Calculated properties

Crystal	System	Theory	Remark	Result
gallium zinc oxide (amorphous, 5 Ga per 1 Zn)	Ga atom (neighbours O at 1.91, 1.92, 1.92, 1.94 and 2.07 Å; nearest metal Ga at 2.78 Å), no defects, quench #6	LAK ΔSCF on r2SCAN geometries	not checked against measurements; a learned potential made the glass	core-electron binding energy shift ΔCEBE of Ga 2p from the Ga mean in the defect-free film -0.03 eV
gallium zinc oxide (amorphous, 1 Ga per 2 Zn)	metal atom (of those within 4 Å) whose 1s level changes most at interstitial H (charge +1)	LAK ΔSCF on r2SCAN geometries	not checked against measurements; a learned potential made the glass; without the cell's charged background, about 0.2 eV higher per unit of positive charge; most sites include a lasting rearrangement of the glass	Ga 2p binding energy minus its mean value in the defect-free film (averaged over 10 Ga sites) 0.20 eV; minimum Ga 2p core-level binding-energy shift over 10 Ga sites (relative to the Ga mean in the defect-free film) -0.11 eV; highest gallium 2p binding-energy shift among the 10 sites occupied by gallium, with that element's mean in the defect-free film taken as zero 0.49 eV